[vdW-DF-cx] Be2SeTe (space group I-42d), +0.75% biaxial strain in the (100) plane: energy relative to the unstrained cell = 0.780 meV/atom, mean in-plane stress, positive in tension = 0.853 GPa
[Stillinger-Weber (force field)] wurtzite ZnS (space group P63mc), +6.75% shear deformation between [1-100] and [0001]: energy relative to the unstrained cell = 6.558 meV/atom, shear stress = 1.731 GPa
[r2SCAN] SrSc2O4 (space group Ama2), (010) biaxial strain, ε∥ = +1%, ε⊥ = 0: energy relative to the unstrained cell = 1.357 meV/atom, mean in-plane stress, positive in tension = 1.254 GPa
[PBEsol] Ag2HgGeS3Te (space group Cm), (001) plane strained biaxially by +1.5%: energy relative to the unstrained cell = 1.462 meV/atom, mean in-plane stress, positive in tension = 0.635 GPa
[r2SCAN] Rb4AlGa3Si2Ge2 (space group Imm2), +2.4% [001] uniaxial strain, lateral dimensions fixed: energy relative to the unstrained cell = 5.329 meV/atom, uniaxial stress, positive in tension = 2.322 GPa
[mBEEF] Ga3AlPAs3 (space group P3m1), (0001) plane strained biaxially by -2%: energy relative to the unstrained cell = 0.811 meV/atom, mean in-plane stress, positive in tension = -3.967 GPa
[r2SCAN] MgCd3Zn2Se6 (space group P3m1), (11-20) plane strained biaxially by +2.4%: energy relative to the unstrained cell = 8.202 meV/atom, mean in-plane stress, positive in tension = 2.089 GPa
[r2SCAN+D3(BJ)] AgInGeSe4 (space group I-4), ε_[001] = +0.5%, uniaxial: energy relative to the unstrained cell = 0.057 meV/atom, uniaxial stress, positive in tension = 0.141 GPa
[MACE-MPA-0 (machine-learned potential)] Cu4SSeTe2 (space group P3m1), (10-10) plane strained biaxially by +2%: energy relative to the unstrained cell = 3.124 meV/atom, mean in-plane stress, positive in tension = 1.128 GPa
[PET-OMat-S (machine-learned potential)] Ti6Nb3NiPd2 (space group Cmmm), +1.12% shear strain between [100] and [001]: energy relative to the unstrained cell = 0.362 meV/atom, shear stress = 0.622 GPa
[PBEsol] ordered ZnS0.2Te0.8 (space group R3m), +3.38% shear deformation between [11-20] and [0001]: energy relative to the unstrained cell = 2.037 meV/atom, shear stress = 0.740 GPa
[PBEsol] TaNiGa (space group F-43m), +2% biaxial strain in the (001) plane: energy relative to the unstrained cell = 12.01 meV/atom, mean in-plane stress, positive in tension = 6.158 GPa
[MACE-MPA-0 (machine-learned potential)] BaNbP2O8 (space group C2/m), ε_[100] = +0.75%, uniaxial: energy relative to the unstrained cell = 0.152 meV/atom, uniaxial stress, positive in tension = 0.420 GPa
[MACE-MPA-0 (machine-learned potential)] Ba3Sc2Cu2O5S2 (space group I4/mmm), ε_[001] = -0.75%, uniaxial: energy relative to the unstrained cell = 0.206 meV/atom, uniaxial stress, positive in tension = -0.518 GPa
[rVV10] TlGaSSe (space group C2/m), ε_[100] = -1.5%, uniaxial: energy relative to the unstrained cell = 0.636 meV/atom, uniaxial stress, positive in tension = -0.510 GPa
[r2SCAN+D3(BJ)] TiZr3SSe7 (space group P3m1), -0.5% biaxial strain in the (0001) plane: energy relative to the unstrained cell = 0.565 meV/atom, mean in-plane stress, positive in tension = -0.728 GPa
[PBEsol] LiCa2PSe (space group P4/mmm), (001) plane strained biaxially by -4.5%: energy relative to the unstrained cell = 47.67 meV/atom, mean in-plane stress, positive in tension = -7.370 GPa
[LDA] scheelite-type YVO4 (space group I41/a), +2% uniaxial strain along [001]: energy relative to the unstrained cell = 2.449 meV/atom, uniaxial stress, positive in tension = 3.439 GPa
[MS2] GaAl2P2Sb (space group I-4m2), (001) biaxial strain, ε∥ = +3%, ε⊥ = 0: energy relative to the unstrained cell = 20.72 meV/atom, mean in-plane stress, positive in tension = 4.489 GPa
[rMS-RPBEl] ordered Mg0.5Zn0.5O (space group P4/nmm), ε_[100] = +3%, uniaxial: energy relative to the unstrained cell = 6.571 meV/atom, uniaxial stress, positive in tension = 6.908 GPa
[MACE-MPA-0 (machine-learned potential)] LiSc2TaO6 (space group R3), (0001) biaxial strain, ε∥ = +2.25%, ε⊥ = 0: energy relative to the unstrained cell = 10.90 meV/atom, mean in-plane stress, positive in tension = 6.306 GPa
[PET-OMat-S (machine-learned potential)] ScAgCuIn (space group F-43m), (001) biaxial strain, ε∥ = +2%, ε⊥ = 0: energy relative to the unstrained cell = 7.997 meV/atom, mean in-plane stress, positive in tension = 3.374 GPa
[MACE-MPA-0 (machine-learned potential)] AlSb (space group P63/mmc), -1% biaxial strain in the (0001) plane: energy relative to the unstrained cell = 0.749 meV/atom, mean in-plane stress, positive in tension = -0.513 GPa
[PET-MAD-S 1.6+D3(BJ) (machine-learned potential)] ordered Sn0.3Ge0.1Si0.6 (space group R3m), +1.12% shear deformation between [0001] and [11-20]: energy relative to the unstrained cell = 0.251 meV/atom, shear stress = 0.330 GPa
[PBEsol] ordered Sc0.25Al0.75N (space group P3m1), (0001) plane strained biaxially by -1%: energy relative to the unstrained cell = 2.535 meV/atom, mean in-plane stress, positive in tension = -3.583 GPa
[PET-OMat-S (machine-learned potential)] tetragonal HfO2, +2% [110] uniaxial strain, lateral dimensions fixed: energy relative to the unstrained cell = 6.318 meV/atom, uniaxial stress, positive in tension = 8.907 GPa
[SevenNet-l3i5 (machine-learned potential)] L12 CrNi3, ε_[001] = +2%, uniaxial: energy relative to the unstrained cell = 2.120 meV/atom, uniaxial stress, positive in tension = 3.106 GPa
[optB86b-vdW] half-Heusler YPdSb, (001) plane strained biaxially by -1.2%: energy relative to the unstrained cell = 3.454 meV/atom, mean in-plane stress, positive in tension = -1.970 GPa
[r2SCAN] Cs3K2AuSb2 (space group R-3m), (0001) plane strained biaxially by +2.4%: energy relative to the unstrained cell = 5.733 meV/atom, mean in-plane stress, positive in tension = 0.878 GPa
[PBEsol] Ba2SrPbPt2O6 (space group Cm), (010) plane strained biaxially by +1.6%: energy relative to the unstrained cell = 4.840 meV/atom, mean in-plane stress, positive in tension = 2.867 GPa
[r2SCAN] ordered Sc0.5In0.5N (space group C2/m), ε_[001] = +1.2%, uniaxial: energy relative to the unstrained cell = 1.439 meV/atom, uniaxial stress, positive in tension = 3.399 GPa
[LDA] MgCN2 (space group R-3m), (0001) biaxial strain, ε∥ = +2.25%, ε⊥ = 0: energy relative to the unstrained cell = 5.660 meV/atom, mean in-plane stress, positive in tension = 4.352 GPa